{"compound": "KVMoO6", "space_group": "Cm", "method": "DFT (r2SCAN)", "enthalpy of formation [eV per atom]": -2.33}
{"compound": "ThCu2Si2 (thorium copper silicide)", "space_group": "No. 139", "method": "DFT (PBEsol)", "enthalpy of formation [eV per atom]": -0.62}
{"compound": "Cs2GeCl4", "space_group": "No. 62", "method": "r2SCAN+rVV10", "enthalpy of formation [eV per atom]": -1.79}
{"compound": "YbPdCd", "space_group": "P-62m", "method": "DFT (r2SCAN)", "enthalpy of formation [eV per atom]": -0.70}